DFT results

r²SCAN gives a lithium-for-gallium substitution (Li_Ga) in 3C-GaP (in the q = -2 charge state) (remark: such values missed their lab check, which had only other elements; one k-point can split like atoms by about 0.3 eV) an initial-state contribution to the P 2p XPS binding-energy shift from the pristine crystal, averaged over 4 atoms 2.3 Å from the defect centre of -1.40 eV and an initial-state contribution to the Ga 2p XPS binding-energy shift from the pristine crystal, averaged over 11 atoms 3.8 Å from the defect centre of -0.69 eV.